Computed values

[r²SCAN+rVV10] [AlMe2Cl]2 adsorbed on α-cristobalite SiO2(101) with 4.9 single silanols per nm², non-dissociative adsorption, θ = 0.61 nm⁻² (remark: this method missed its lab check; partly dissociated, with a bond stretched by over 18%): adsorption energy (negative if bound) = -0.97 eV